HSE06 on r2SCAN geometries run on amorphous InGaZnO4 quenched at 3 K/ps, O atom (bonded to 1 In and 2 Ga; 3.24 Å from the defect) at an O vacancy holding one H (charge -1; as H on metal; the missing O was bonded to 2 In and 1 Zn; nearest metals In at 1.8 Å, In at 1.9 Å, Zn at 2.2 Å, Ga at 3.3 Å and Zn at 3.5 Å) (remark: such values missed their lab check; a learned potential made the glass; it may ionize in a larger cell; metals trap two of the electrons, and in HSE06 such forms are almost never as stable as charge +1) finished: C_Q (e²qQ/h) of ¹⁷O = 5.39 MHz
DFT-r2SCAN run on a-InGaZnO (In:Ga:Zn = 2:3:1), O atom (bonded to 2 In and 1 Ga; 3.00 Å from the defect) at an O vacancy holding two H (charge 0; as two H on metals; the missing O was bonded to 2 In and 2 Ga; nearest metals Ga at 2.2 Å, In at 2.3 Å, In at 2.4 Å, Ga at 2.5 Å and In at 3.4 Å) (remark: such values missed their lab check; a learned potential made the glass) finished: C_Q (e²qQ/h) of ¹⁷O = 6.40 MHz, asymmetry η_Q of the quadrupole coupling tensor = 0.48
DFT-r2SCAN run on amorphous InGaO_x (In/Ga = 2/1), O atom (bonded to 3 In and 1 Ga; 3.07 Å from the defect) at interstitial H (charge -1; as H on metal; nearest metals Ga at 1.8 Å, In at 1.9 Å, Ga at 2.5 Å, Ga at 2.9 Å and Ga at 3.1 Å) (remark: such values missed their lab check; a learned potential made the glass; usually not the lowest form at this charge) finished: C_Q (e²qQ/h) of ¹⁷O = 4.40 MHz, asymmetry η_Q of the quadrupole coupling tensor = 0.39
DFT-r2SCAN run on amorphous InGaO_x (In/Ga = 1/1), O atom (bonded to 3 In at 2.01 to 2.10 Å), quenched, defect-free, sample ID 6 (remark: such values missed their lab check; a learned potential made the glass) finished: C_Q (e²qQ/h) of ¹⁷O = 5.44 MHz, asymmetry η_Q of the quadrupole coupling tensor = 0.57
LAK on r2SCAN geometries run on amorphous In-Ga-Zn oxide (In:Ga:Zn = 2:1:1), O atom (bonded to 2 In, 1 Ga and 1 Zn; 2.86 Å from the defect) at interstitial H (charge -1; as H on metal; nearest metals In at 1.8 Å, In at 2.1 Å, In at 2.8 Å, Ga at 3.1 Å and In at 3.2 Å) (remark: such values missed their lab check; a learned potential made the glass; usually not the lowest form at this charge) finished: C_Q (e²qQ/h) of ¹⁷O = -3.21 MHz
DFT-r2SCAN run on a-InGaZnO (In:Ga:Zn = 1:3:6), O atom (bonded to 1 Ga and 3 Zn; 3.26 Å from the defect) at interstitial H (charge -1; as H on metal; nearest metals In at 1.8 Å, Zn at 1.9 Å, Zn at 2.5 Å, Zn at 3.0 Å and Zn at 3.0 Å) (remark: such values missed their lab check; a learned potential made the glass; usually not the lowest form at this charge) finished: C_Q (e²qQ/h) of ¹⁷O = -1.86 MHz, asymmetry η_Q of the quadrupole coupling tensor = 0.42
LAK on r2SCAN geometries run on amorphous Ga-Zn oxide (Ga:Zn = 2:1), O atom (bonded to 2 Ga and 1 Zn; 3.52 Å from the defect) at interstitial H (charge -1; as a hydroxyl; nearest metals Zn at 2.3 Å, Ga at 2.5 Å, Ga at 3.1 Å, Zn at 3.4 Å and Ga at 3.4 Å) (remark: such values missed their lab check; a learned potential made the glass; metals trap two of the electrons) finished: C_Q (e²qQ/h) of ¹⁷O = 5.07 MHz
HSE06 on r2SCAN geometries run on amorphous GaZnO_x (Ga/Zn = 5/1), O atom (bonded to 3 Ga at 1.87 to 1.95 Å), quenched, defect-free, sample ID 5 (remark: such values missed their lab check; a learned potential made the glass) finished: C_Q (e²qQ/h) of ¹⁷O = 5.88 MHz
DFT-r2SCAN run on a-Ga2O3, O atom (bonded to 3 Ga at 1.86 to 1.94 Å), quenched, defect-free, sample ID 8 (remark: such values missed their lab check; a learned potential made the glass) finished: C_Q (e²qQ/h) of ¹⁷O = 6.72 MHz, asymmetry η_Q of the quadrupole coupling tensor = 0.15
DFT-r2SCAN run on amorphous GaZnO_x (Ga/Zn = 1/1), O atom (bonded to 1 Ga and 2 Zn at 1.81 to 1.95 Å), quenched, defect-free, sample ID 5 (remark: such values missed their lab check; a learned potential made the glass) finished: C_Q (e²qQ/h) of ¹⁷O = 4.89 MHz, asymmetry η_Q of the quadrupole coupling tensor = 0.48
DFT-r2SCAN run on a-InGaZnO (In:Ga:Zn = 2:1:2), O atom (bonded to 3 In; 2.63 Å from the defect) at interstitial H (charge -1; as H on metal; nearest metals Zn at 1.6 Å, In at 2.1 Å, In at 2.6 Å, In at 3.0 Å and In at 3.4 Å) (remark: such values missed their lab check; a learned potential made the glass; usually not the lowest form at this charge) finished: C_Q (e²qQ/h) of ¹⁷O = 4.92 MHz, asymmetry η_Q of the quadrupole coupling tensor = 0.17
HSE06 on r2SCAN geometries run on a-InGaZnO (In:Ga:Zn = 2:1:3), O atom (bonded to 1 In, 1 Ga and 1 Zn; 3.30 Å from the defect) at an O vacancy holding one H (charge -1; as H on metal; the missing O was bonded to 2 In and 2 Zn; nearest metals Zn at 1.8 Å, Zn at 1.9 Å, In at 2.4 Å, In at 3.1 Å and Zn at 3.5 Å) (remark: such values missed their lab check; a learned potential made the glass; the structure isn't a minimum in HSE06; it may ionize in a larger cell; metals trap two of the electrons, and in HSE06 such forms are almost never as stable as charge +1) finished: C_Q (e²qQ/h) of ¹⁷O = 3.17 MHz
LAK on r2SCAN geometries run on amorphous InGaO_x (In/Ga = 3/1), O atom (bonded to 2 In and 1 Ga; 3.43 Å from the defect) at an O vacancy (charge 0; the missing O was bonded to 3 In; nearest metals In at 1.6 Å, In at 1.8 Å, In at 2.3 Å, Ga at 3.6 Å and In at 3.8 Å) (remark: such values missed their lab check; a learned potential made the glass; the sign means little, as η is near 1) finished: C_Q (e²qQ/h) of ¹⁷O = -3.68 MHz
HSE06 on r2SCAN geometries run on amorphous Ga-Zn oxide (Ga:Zn = 1:5), O atom (bonded to 1 Ga and 3 Zn; 3.19 Å from the defect) at interstitial H (charge -1; as a hydroxyl; nearest metals Zn at 2.4 Å, Zn at 2.4 Å, Zn at 2.5 Å, Ga at 2.6 Å and Zn at 2.8 Å) (remark: such values missed their lab check; a learned potential made the glass; metals trap two of the electrons, and in HSE06 such forms are almost never as stable as charge +1; the sign means little, as η is near 1) finished: C_Q (e²qQ/h) of ¹⁷O = 2.89 MHz
DFT-r2SCAN run on amorphous In-Zn oxide (In:Zn = 1:1), O atom (bonded to 3 In and 1 Zn; 2.00 Å from the defect) at an O vacancy (charge +2; the missing O was bonded to 3 In and 1 Zn; nearest metals Zn at 1.8 Å, In at 2.5 Å, In at 2.7 Å, In at 2.7 Å and Zn at 3.0 Å) (remark: such values missed their lab check; a learned potential made the glass; includes a lasting rearrangement of the glass) finished: C_Q (e²qQ/h) of ¹⁷O = -2.90 MHz, asymmetry η_Q of the quadrupole coupling tensor = 0.31
HSE06 on r2SCAN geometries run on amorphous InGaO_x (In/Ga = 1/2), O atom (bonded to 1 In and 2 Ga; 3.10 Å from the defect) at an O vacancy (charge 0; the missing O was bonded to 1 In and 2 Ga; nearest metals In at 1.7 Å, Ga at 1.8 Å, Ga at 2.8 Å, Ga at 3.1 Å and In at 3.3 Å) (remark: such values missed their lab check; a learned potential made the glass; includes a lasting rearrangement of the glass) finished: C_Q (e²qQ/h) of ¹⁷O = 4.39 MHz